DFT results

La<sub>6</sub>(NH<sub>2</sub>)<sub>2</sub>As<sub>5</sub> in #12 was studied in r2SCAN+D4, where its volume equals 22.1 Å³/atom.

ordered PbMg<sub>0.5</sub>Zn<sub>3.5</sub>SnO<sub>4</sub> in #1 was studied in r2SCAN+rVV10, where its volume equals 15.4 Å³/atom.

Within DFT-PBEsol, Mo<sub>6</sub>Co<sub>5</sub>Si<sub>2</sub> in #12 is found to have a bulk modulus of 288 GPa.

ZrGeO4 in I41/a was studied in DFT-r2SCAN, where its electronic permittivity equals 4.53, its lowest optical vibration at Γ equals 169 cm⁻¹ and its highest vibration at Γ, with the longitudinal shift equals 833 cm⁻¹.

LiZr<sub>2</sub>N<sub>3</sub> in #12 was studied in DFT-r2SCAN, where its electronic permittivity by r2SCAN equals 9.21.

Ga<sub>2</sub>Al<sub>5</sub>IrO<sub>12</sub> in #146 was studied in DFT-HSE06, where its least vertical distance from the electrons' band to the next, near its edge, in HSE06, up to 5 eV equals 0.79 eV.

Within r2SCAN+rVV10, Ca<sub>3</sub>HgTe<sub>3</sub>Se in #221 is found to have a formation energy of -1.49 eV/atom.

the Re<sub>3</sub>BC (130) surface in #63 was studied in DFT-r2SCAN, where its work function equals 4.85 eV.

monoclinic Bi<sub>4</sub>Ti<sub>3</sub>O<sub>12</sub> was studied in DFT-r2SCAN, where its calculated band gap equals 2.78 eV. As measured, Bi4Ti3O12 (phase not stated) has a band gap of 3.1 eV.

Within r2SCAN+rVV10, Zr<sub>2</sub>SbSe<sub>6</sub> in #162 is found to have a bulk modulus of 31 GPa.

NaGaO2 in Pna21 was studied in a fit to the RPA's screening (on r2SCAN's bands), where its inverse range of the screening equals 1.32 Å⁻¹.

(COS)(PF<sub>5</sub>)<sub>7</sub> in #156 was studied in DFT-r2SCAN, where its electronic permittivity by r2SCAN equals 1.84.

Within r2SCAN+rVV10, NaGaSb<sub>2</sub> in #136 is found to have a formation energy of -0.24 eV/atom.

Ti<sub>12</sub>Mo<sub>4</sub>N<sub>15</sub> in #139 was studied in DFT-r2SCAN, where its net magnetic moment equals 0.00 μB/atom.

Al<sub>28</sub>SiC<sub>20</sub> in #148 was studied in SCAN, where its formation energy equals -0.19 eV/atom.

Mn<sub>2</sub>(SeO<sub>3</sub>)<sub>3</sub>(SeO<sub>4</sub>) in #147 was studied in r2SCAN+U+rVV10, where its volume equals 12.8 Å³/atom.